Calculated properties

r²SCAN (on a learned potential's structures, which DFT didn't relax again where its forces were small, with any size correction from that potential's own relaxations) gives double perovskite UMgSr2O6 a migration barrier for interstitial H in all three directions of 0.357 eV.

r²SCAN+U (on a learned potential's structures, which DFT didn't relax again where its forces were small, with any size correction from that potential's own relaxations) predicts that MnO2 (space group Fd-3m) has a migration barrier for interstitial H in all three directions of 1.69 eV.